[rev-vdW-DF2] Ta(N(CH3)2)2 adsorbed on Si-terminated TaSi2(10-12): net Bader charge on the adsorbate = 0.25 e, work function change on adsorption (one adsorbate per 1.53 nm²) = -1.02 eV, highest harmonic wavenumber of the adsorbate = 3004 cm-1
[r²SCAN+rVV10] Et2O adsorbed on hydroxylated α-Al2O3(0001), with 15.3 bridging OH per nm², coverage 0.73 per nm², intact: net Bader charge on the adsorbate = 0.02 e, vacuum level shift on adsorption = 0.07 eV
[r²SCAN+rVV10] AlMe2Cl adsorbed on hydroxylated β-Ga2O3(010), with 5.8 terminal OH and 5.8 bridging OH per nm², coverage 0.73 per nm², intact: net Bader charge on the adsorbate = 0.09 e, vacuum level shift on adsorption = 0.63 eV
[r²SCAN+rVV10] Mo(C6H6)2 adsorbed on Si(100)-(2×1), with one H on each dimer atom, coverage 0.85 per nm², intact (remark: the gap nearly closes, so it's sensitive to the cell and method): net Bader charge on the adsorbate = 0.08 e, vacuum level shift on adsorption = -0.52 eV